First-principles data

* Ba3TiO5 (space group P4/ncc): r2SCAN cell volume per atom 17.9 Å3/atom